Task: estimate the HSE06 hybrid DFT result for F migration by the vacancy mechanism in HfSiO4 in I41/amd (zircon-type, on O's site, paired with a vacancy of O, charge +1).
Answer: E_m (3D) 4.30 eV and max. E_TS over solute jumps 4.17 eV

Task: estimate the HSE06 hybrid DFT result for the (001) surface plane of Ag1 O8 V3 in P21/m (outermost layer Ag, subsurface O, from the bulk band edges).
Answer: VBM depth below vacuum 7.2 eV

Task: estimate the HSE06 hybrid DFT result for a H interstitial defect in Al1 Ga3 N4 in P-43m.
Answer: (+1/-1) charge transition level above the VBM 2.87 eV and (+1/-1) charge transition level below the CBM 0.76 eV

Q: What does r2SCAN+rVV10 give for Hf2 S3 Se3 in Pm?
A: The exfoliation energy (E_exf) is 19.3 meV/Å², the E_exf is 47 meV atom⁻¹ and the exfoliation energy from a more stable stacking is 19.6 meV/Å².

Task: estimate the r2SCAN+rVV10 with HSE06 band edges result for a substitutional O impurity at the As site in As2 Mg2 Sr1 in P-3m1.
Answer: no. of unpaired electrons for defect charge +1 0.00 and no. of unpaired electrons for defect charge 0 1

Task: estimate the r2SCAN meta-GGA result for the (0001) surface plane of Al1 Fe3 Sc2 in P63/mmc (outermost layer Al, subsurface Sc and, on the other side, outermost layer Sc, subsurface 3 Fe).
Answer: mean surface energy γ 1.99 J/m² and average of the principal surface stresses (mean of both faces, tension positive) 2.6 N/m

Task: estimate the r2SCAN meta-GGA result for dilute-limit Mn incorporation in β-Mo2N (remark: it replaces Mo; with a chemical potential of 0.0 eV for the replaced atom).
Answer: solution enthalpy referenced to the pure solute element -0.22 eV

Q: What does r2SCAN meta-GGA give for the (100) surface plane of spinel Lu2CdS4 (outermost layer half a plane of Cd, subsurface 2 S)?
A: The mean surface energy γ is 0.68 J/m², the E_SS − E_V (filled surface states) is 0.36 eV and the average of the principal surface stresses (mean of both faces, tension positive) is 0.2 N/m.